GeSb2S4 in R3m, #160, neutral S-site vacancy (site 2 of 4), 28-site supercell
functional: rev-vdW-DF2
mean radial shift ⟨Δr⟩ of the defect's first neighbours (negative if inward): -0.095 Å
greatest distance moved by any host atom: 0.106 Å

lead cadmium telluride PbCdTe2 in R-3m, #166, (10-10) slab, 3.9 Å thin film
functional: DFT (r2SCAN)
CBM depth below vacuum: 4.00 eV